Computed values

| Compound | Space group | Case | Theory | Remark | Result |
|---|---|---|---|---|---|
| tetragonal RuPdNiSi6 (100) surface | I4mm | 7.8-Å-thick slab | DFT-PBEsol | - | density of states within about 0.2 eV of the Fermi level 0.286 states/eV per atom |
| tetragonal WGe2 | I4/mmm | - | r2SCAN+rVV10 | - | density of states within about 0.2 eV of the Fermi level 0.207 states/eV per atom; mean Fermi velocity 4.745 10⁵ m/s |
| monoclinic HfSnSe2Te2 | Pm | freestanding sheet, 1L nanosheet | DFT-r2SCAN | doubtful | density of states within about 0.2 eV of the Fermi level 0.229 states/eV per atom |
| orthorhombic CrTaO4 (010) surface | Cmmm | 13.1-Å-thick slab | DFT-PBEsol | - | density of states within about 0.2 eV of the Fermi level 0.140 states/eV per atom; spin polarisation near the Fermi level 99.83 %; largest spin moment on one atom 2.786 μB |
| orthorhombic PtPdGe2 (010) surface | Pmn2_1 | 17.2-Å-thick slab | DFT-PBEsol | - | density of states within about 0.2 eV of the Fermi level 0.386 states/eV per atom |
| rhombohedral CuCrSe2 (11-20) surface | R3m | 5.5-Å-thick slab | DFT-r2SCAN | - | density of states within about 0.2 eV of the Fermi level 0.365 states/eV per atom; spin polarisation near the Fermi level 99.99 %; largest spin moment on one atom 3.414 μB |
| W2Ta | P-3m1 | (10-10) surface, 15.8 Å film | WC | - | density of states within about 0.2 eV of the Fermi level 0.698 states/eV per atom |
| Y2C electride (11-20) surface | R-3m | 9.0-Å-thick slab | DFT (LDA) | - | density of states within about 0.2 eV of the Fermi level 1.006 states/eV per atom |
| MoNi4 | I4/m | (110) surface, 12.2 Å film | vdW-DF2 | - | density of states within about 0.2 eV of the Fermi level 1.241 states/eV per atom |
| tetragonal CoPdGe (100) surface | P4/nmm | 3.6-Å-thick slab | DFT-PBEsol | - | density of states within about 0.2 eV of the Fermi level 1.038 states/eV per atom; spin polarisation near the Fermi level -56.97 %; largest spin moment on one atom 1.406 μB |
| C49 TiSi2 | Cmcm | (001) surface, 8.9 Å film | DFT (LDA) | - | density of states within about 0.2 eV of the Fermi level 0.353 states/eV per atom |
| MgAl4 | P-1 | (010) surface, 4.7 Å film | DFT-PBEsol | - | density of states within about 0.2 eV of the Fermi level 0.405 states/eV per atom |